First-principles data

compound, space group, system, functional, remark, E_surf [J/m²]
Au2Al, I41/amd, "(001) facet, film 11.4 angstroms in thickness", DFT-LDA, doubtful: it includes the strain energy of another functional's geometry, 0.79